First-principles data

| Compound | Space group | Case | observed | Functional | Remark | Result |
|---|---|---|---|---|---|---|
| MoSSe | P3m1, trigonal | - | - | LDA | doubtful: it includes the strain energy of another functional's geometry | formation energy -0.9 eV per atom |
| SnSi3C2Ge2 | Pm | at 15 GPa | - | GFN1-xTB (tight binding) | doubtful: it relaxed to a cell whose proportions differ from the given one's by over 8% | theoretical band gap 0.0 eV |
| Al₅Co₂MnNi₂ | P4/mmm, tetragonal | - | - | PBEsol | - | net spin moment 0.2 μ_B/atom |
| ClCu | F4̄3m, cubic | at the lattice parameters of CuBr | unstrained ClCu (sphalerite, F-43m): bulk modulus = 39.3 GPa | MACE-MPA-0 (machine-learned potential) | - | compression modulus 22 GPa |